Computed values

Task: estimate the ωB97M-V/SMD//B3LYP-D4 result for the aqueous cleavage of the Si-H bond of SiH2(CH3)-H (a cluster model of hydrogen-rich SiC or SiCO) by water (3 additional explicit water molecules, pure water, direct pathway without an adduct) (remark: this method missed its lab check).
Answer: gas-phase electronic contribution to the activation free energy at 25 °C 134.6 kJ mol⁻¹, continuum solvation contribution to the Gibbs energy of activation at 25 °C -30.0 kJ mol⁻¹, zero-point energy contribution to the Gibbs free energy of activation at 25 °C -5.9 kJ mol⁻¹, thermal contribution to the activation enthalpy (excluding zero-point energy) at 25 °C -4.1 kJ mol⁻¹ and -TΔS term in the Gibbs free energy barrier at 25 °C 44.1 kJ mol⁻¹

Q: What does ωB97M-V/SMD//B3LYP-D4 give for Si-N bond breaking by aqueous NH4⁺/HF2⁻ etchant in the Si nitride model cluster SiF3-NHSiH3 (3 more waters included explicitly, 1 mol dm⁻³ etchant with its components already associated, proceeds associatively) (remark: this method missed its lab check; ωB97M-V's Si-N barriers are far below those from measured etch rates)?
A: The gas-phase electronic contribution to the activation free energy at 25 °C is 79.2 kJ mol⁻¹, the continuum solvation contribution to the Gibbs energy of activation at 25 °C is -38.1 kJ mol⁻¹, the zero-point energy contribution to the Gibbs free energy of activation at 25 °C is -5.2 kJ mol⁻¹, the thermal contribution to the activation enthalpy (excluding zero-point energy) at 25 °C is 0.6 kJ mol⁻¹ and the -TΔS term in the Gibbs free energy barrier at 25 °C is -2.9 kJ mol⁻¹.

Q: What does ωB97M-V/SMD//B3LYP-D4 give for the NH3-assisted hydrolysis of the Si–Si bond in the silicon cluster model SiH(OH)2-SiH3 in aqueous solution (microsolvated by 3 extra waters, 1 mol/L etchant, associative route) (remark: this method missed its lab check)?
A: The gas-phase electronic contribution to the activation free energy at 25 °C is -53.7 kJ mol⁻¹, the continuum solvation contribution to the Gibbs energy of activation at 25 °C is 38.3 kJ mol⁻¹, the zero-point energy contribution to the Gibbs free energy of activation at 25 °C is 14.3 kJ mol⁻¹, the thermal contribution to the activation enthalpy (excluding zero-point energy) at 25 °C is -2.7 kJ mol⁻¹ and the -TΔS term in the Gibbs free energy barrier at 25 °C is 57.8 kJ mol⁻¹.

Task: estimate the ωB97M-V/SMD//B3LYP-D4 result for the aqueous cleavage of the Si-H bond of Si-H at a corner of a ten-atom cage cut from silicon and capped with H, as on a (111) face (a cluster model of silicon) by water (helped by NH3) (microsolvated by 3 extra waters, 1 mol/L etchant, associative route) (remark: this method missed its lab check).
Answer: gas-phase electronic contribution to the activation free energy at 25 °C 97.7 kJ mol⁻¹, continuum solvation contribution to the Gibbs energy of activation at 25 °C -34.9 kJ mol⁻¹, zero-point energy contribution to the Gibbs free energy of activation at 25 °C -1.6 kJ mol⁻¹, thermal contribution to the activation enthalpy (excluding zero-point energy) at 25 °C 0.4 kJ mol⁻¹ and -TΔS term in the Gibbs free energy barrier at 25 °C 54.3 kJ mol⁻¹

Q: What does ωB97M-V/SMD//B3LYP-D4 give for the aqueous cleavage of the Si-C bond of Si(OH)2-CH2 in the ring Si(OH)2CH2(SiH2CH2) (a cluster model of SiC or SiCO) by OH⁻ (microsolvated by 3 extra waters, 1 mol/L etchant, associative route) (remark: this method missed its lab check)?
A: The gas-phase electronic contribution to the activation free energy at 25 °C is 41.6 kJ mol⁻¹, the continuum solvation contribution to the Gibbs energy of activation at 25 °C is 8.6 kJ mol⁻¹, the zero-point energy contribution to the Gibbs free energy of activation at 25 °C is -4.7 kJ mol⁻¹, the thermal contribution to the activation enthalpy (excluding zero-point energy) at 25 °C is -1.2 kJ mol⁻¹ and the -TΔS term in the Gibbs free energy barrier at 25 °C is 2.3 kJ mol⁻¹.

Q: What does ωB97M-V/SMD//B3LYP-D4 give for cleavage of the Si–C bond in Si(OH)3-CH3, a molecular model of low-k organosilicate glass, by the F⁻ ion in water (no additional explicit waters, 1 M etchant, associative pathway) (remark: this method missed its lab check; B3LYP-D4 and ωB97M-V disagree, so the saddle may be misplaced; with so few waters the barrier may be far off)?
A: The gas-phase electronic contribution to the activation free energy at 25 °C is 43.7 kJ mol⁻¹, the continuum solvation contribution to the Gibbs energy of activation at 25 °C is 71.3 kJ mol⁻¹, the zero-point energy contribution to the Gibbs free energy of activation at 25 °C is -6.0 kJ mol⁻¹, the thermal contribution to the activation enthalpy (excluding zero-point energy) at 25 °C is -1.8 kJ mol⁻¹ and the -TΔS term in the Gibbs free energy barrier at 25 °C is 5.6 kJ mol⁻¹.

Q: What does ωB97M-V/SMD//B3LYP-D4 give for Si–C bond cleavage by HF in the low-k organosilicate cluster model Si(OH)3-CH3 in aqueous solution (microsolvated by 4 extra waters, 1 mol/L etchant, associative route) (remark: this method missed its lab check)?
A: The gas-phase electronic contribution to the activation free energy at 25 °C is 98.1 kJ mol⁻¹, the continuum solvation contribution to the Gibbs energy of activation at 25 °C is 7.5 kJ mol⁻¹, the zero-point energy contribution to the Gibbs free energy of activation at 25 °C is 6.7 kJ mol⁻¹, the thermal contribution to the activation enthalpy (excluding zero-point energy) at 25 °C is -2.5 kJ mol⁻¹ and the -TΔS term in the Gibbs free energy barrier at 25 °C is 57.8 kJ mol⁻¹.

Q: What does ωB97M-V/SMD//B3LYP-D4 give for the aqueous-phase Si–O bond cleavage of Si(NH2)2(OH)–OSiH3 (silicon oxynitride cluster) by HF2⁻ in the presence of NH4⁺ (3 more waters included explicitly, 1 mol dm⁻³ etchant with its components already associated, proceeds associatively) (remark: this method missed its lab check; probably overstates the barrier, as another protonated group would leave first)?
A: The gas-phase electronic contribution to the activation free energy at 25 °C is 83.0 kJ mol⁻¹, the continuum solvation contribution to the Gibbs energy of activation at 25 °C is 1.9 kJ mol⁻¹, the zero-point energy contribution to the Gibbs free energy of activation at 25 °C is -0.9 kJ mol⁻¹, the thermal contribution to the activation enthalpy (excluding zero-point energy) at 25 °C is -4.6 kJ mol⁻¹ and the -TΔS term in the Gibbs free energy barrier at 25 °C is 9.8 kJ mol⁻¹.

Q: What does ωB97M-V/SMD//B3LYP-D4 give for the aqueous oxidation of the Si-H bond of SiH(SiH3)2-H (a cluster model of silicon) by H2O2 (no further explicit waters, etchant at 1 mol/L, one-step oxidation) (remark: this method missed its lab check)?
A: The gas-phase electronic contribution to the activation free energy at 25 °C is 170.0 kJ mol⁻¹, the continuum solvation contribution to the Gibbs energy of activation at 25 °C is -42.5 kJ mol⁻¹, the zero-point energy contribution to the Gibbs free energy of activation at 25 °C is 2.3 kJ mol⁻¹, the thermal contribution to the activation enthalpy (excluding zero-point energy) at 25 °C is 0.4 kJ mol⁻¹ and the -TΔS term in the Gibbs free energy barrier at 25 °C is 38.4 kJ mol⁻¹.

Task: estimate the ωB97M-V/SMD//B3LYP-D4 result for the aqueous cleavage of the Ge-Ge bond of GeH3-GeH3 (a cluster model of germanium) by OH⁻ with N(CH3)4⁺ (direct reaction with 1 M pre-associated etchant without forming an adduct, 3 extra explicit solvent waters) (remark: this method missed its lab check; a structure keeps a stray imaginary mode; ωB97M-V's barriers for Ge and SiGe are far above those from measured etch rates).
Answer: gas-phase electronic contribution to the activation free energy at 25 °C 20.1 kJ mol⁻¹, continuum solvation contribution to the Gibbs energy of activation at 25 °C 35.8 kJ mol⁻¹, zero-point energy contribution to the Gibbs free energy of activation at 25 °C -5.0 kJ mol⁻¹, thermal contribution to the activation enthalpy (excluding zero-point energy) at 25 °C 0.4 kJ mol⁻¹ and -TΔS term in the Gibbs free energy barrier at 25 °C 48.4 kJ mol⁻¹

Task: estimate the ωB97M-V/SMD//B3LYP-D4 result for the aqueous oxidation of the Ge-Si bond of GeH(OH)2-SiH3 (a cluster model of SiGe) by H2O2 (3 further explicit waters, etchant at 1 mol/L, multistep oxidation) (remark: this method missed its lab check; ωB97M-V's barriers for Ge and SiGe are far above those from measured etch rates).
Answer: gas-phase electronic contribution to the activation free energy at 25 °C -38.7 kJ mol⁻¹, continuum solvation contribution to the Gibbs energy of activation at 25 °C 63.4 kJ mol⁻¹, zero-point energy contribution to the Gibbs free energy of activation at 25 °C 0.5 kJ mol⁻¹ and thermal contribution to the activation enthalpy (excluding zero-point energy) at 25 °C -4.0 kJ mol⁻¹

Task: estimate the ωB97M-V/SMD//B3LYP-D4 result for hydrolysis of the Si–N bond in the SiCN cluster model Si(CH3)2(NH2)-NHSiH3 by H2O in aqueous solution (model with 3 extra explicit waters, reacting associatively in pure water) (remark: this method missed its lab check; rough, as its top isn't a saddle; ωB97M-V's Si-N barriers are far below those from measured etch rates).
Answer: gas-phase electronic contribution to the activation free energy at 25 °C 29.5 kJ mol⁻¹, continuum solvation contribution to the Gibbs energy of activation at 25 °C -4.5 kJ mol⁻¹, zero-point energy contribution to the Gibbs free energy of activation at 25 °C 10.8 kJ mol⁻¹, thermal contribution to the activation enthalpy (excluding zero-point energy) at 25 °C -3.0 kJ mol⁻¹ and -TΔS term in the Gibbs free energy barrier at 25 °C 50.9 kJ mol⁻¹